crystal	symmetry	case	theory	remark	result
SSe3W2	P-3m1, No. 164	-	HSE06@PBE	-	theoretical lowest direct band-gap energy E_dir 2.031 eV
NbHf3O8	P2/m	-	DFT (PBEsol)	-	theoretical E_gap 0.00 eV
Nb3S8V3	Pm, No. 6	+1.2% biaxial strain in the (100) plane	MACE-MPA-0 (machine-learned potential)	-	cell volume per atom 18.5 Å³/atom
3R-S2Ta	-	at 1 GPa	rev-vdW-DF2	-	density of electronic states g(E) within roughly 0.2 eV on either side of the Fermi level 0.773 states/eV per atom; mean Fermi speed 2.657 10⁵ m/s
MgO6Sn5	P4mm, No. 99	+2.25% biaxial strain in the (001) plane, other dimensions held	rev-vdW-DF2	-	theoretical E_gap 1.01 eV
NbO5Ta	P2/m, No. 10	-	DFT (PBE)	-	cell length a 6.852 angstrom; b 3.885 angstrom; c-axis length 7.720 angstrom; theoretical density 5.954 g/cc; mean distance to the closest neighbouring atom 1.944 angstrom; β angle of the conventional unit cell 106.2 deg
As2Te3	-	sheet, +1.5% uniaxial strain along a shortest lattice vector	PBEsol+D3(BJ)	-	EA 4.27 eV
HfO4Sn	Cmmm, No. 65	+1% biaxial strain in the (001) plane	HSE06 hybrid DFT	-	theoretical E_gap 4.00 eV
Li2NbO6Ta	C2, No. 5	-	SevenNet-0 (machine-learned potential)	-	enthalpy of formation -2.57 eV/atom
CNZr3	R-3, No. 148	-	DFT (PBE)	-	density of electronic states g(E) within roughly 0.2 eV on either side of the Fermi level 0.729 states/eV per atom
Zr3S4Se2	-	sheet	DFT (PBEsol)	-	IP 5.93 eV
N3Ti2Zr	I4/mmm, No. 139	+2% biaxial strain in the (001) plane	LDA (VWN)	-	density of electronic states g(E) within roughly 0.2 eV on either side of the Fermi level 0.400 states/eV per atom
La2O6ScY	Amm2, No. 38	-	DFT (PBEsol)	-	longest La bond length in the first coordination shell 2.604 angstrom
CuGe4Se3Te2	R3m, No. 160	-	DFT (PBEsol)	-	cell volume per atom 21.7 Å³/atom
PtS2Se2Sn	P3m1, No. 156	-1.2% uniaxial strain along [1-100]	r2SCAN+D3(BJ)	-	mean lateral strain ε_lat 0.396 %
cubic perovskite CaCl3Cs	Pm-3m, No. 221	-1.5% biaxial strain in the (110) plane	PET-MAD-S 1.6+D3(BJ) (machine-learned potential)	-	strain-induced change in total energy 2.439 meV per atom; average in-plane stress (σxx + σyy)/2 (tensile > 0) -0.860 GPa
ClScTe	-	isolated sheet, +1% uniaxial strain along a shortest lattice vector	DFT-LDA	-	hole conductivity effective mass (directional harmonic mean) 1.482 m₀
AlFeO6Sr2	P4/mmm, No. 123	-	r2SCAN meta-GGA	-	net magnetization 0.34 Bohr magnetons per atom
La2RhCuSb4	P-4m2	-	PET-OMat-S (machine-learned potential)	without LO-TO splitting	top zone-centre optical mode 183 1/cm
Al2HfO6Sr	P4/mmm, No. 123	on the lattice of BaAl2HfO6	HSEsol	-	theoretical lowest direct band-gap energy E_dir 4.115 eV
GaHPbSn	P3m1, No. 156	-	MACE-MPA-0 (machine-learned potential)	-	cell volume per atom 21.8 Å³/atom
KAu3S2	C2/m	-1.5% biaxial strain in the (001) plane	DFT (PBE)	-	effective mass of electrons 0.38 m₀
V3Cr	Fm-3m	-	SevenNet-0 (machine-learned potential)	-	cell volume per atom 12.8 Å³/atom
Au3Sn	Pm-3m	-	PET-OMat-S (machine-learned potential)	-	stiffness matrix element C11 91.17 GPa; stiffness matrix element C12 80.41 GPa; stiffness matrix element C44 -10.88 GPa
Hf2N2S	P-3m1	-	PET-OMAD-S+D3(BJ) (machine-learned potential)	-	softest optical mode frequency at q = 0 (negative if unstable) 120.7 1/cm
K2WCl6	Fm-3m	-	r2SCAN meta-GGA	-	theoretical E_gap 0.00 eV
Ge5Pb2Si5	P3m1, No. 156	+0.8% biaxial strain in the (0001) plane	DFT (PBEsol)	-	cell volume per atom 24.4 Å³/atom
PdAuAg6	P4/mmm	-2.4% biaxial strain in the (001) plane	EAM (force field)	-	cell volume per atom 16.4 Å³/atom
GeO8Si3	C2, No. 5	-1.5% biaxial strain in the (001) plane	DFT (PBE)	-	effective mass of electrons 0.61 m₀
cubic CsPbBr3	Pm-3m	+2% uniaxial strain along [110]	r2SCAN meta-GGA	-	theoretical E_gap 1.82 eV
CdMg2Se8Sn5	Pm, No. 6	+0.8% biaxial strain in the (001) plane	rev-vdW-DF2	-	strain-induced change in total energy 0.429 meV per atom; average in-plane stress (σxx + σyy)/2 (tensile > 0) 0.350 GPa
beta-tin Si	I4_1/amd, No. 141	+2.4% uniaxial strain along [110], other dimensions held	r2SCAN meta-GGA	-	softest optical mode frequency at q = 0 (negative if unstable) 127.1 1/cm